Calculated properties

- potassium gadolinium copper oxide (KGdCuO3) in C2/m: r²SCAN average voltage for full K extraction 2.69 V